OH-terminated amorphous SiO2 (4.1 OH nm⁻²), reaction O-H* + MoO2Cl2 → O-MoO2Cl* + HCl at a full inhibitor layer of CF3COOH (bound by CF3COOH + OH* → C2O2F3* + H2O; 3.4 per nm²), less one molecule per cell,, at a gas pressure of 10 Pa, in a 1.45 nm² simulation cell by transition-state theory on HSE06-D3(BJ)//r2SCAN+rVV10 (remark: not checked against measurements; one patch of a glass that a learned potential made; the slab has a lower form; with estimated vibrations) -> log10 of net reaction events per site per second at 250 °C, disregarding competing reactions -3.9, log10 of net reaction events per site per second at 400 °C, disregarding competing reactions -3.3, log10 of net reaction events per site per second at 550 °C, disregarding competing reactions -2.9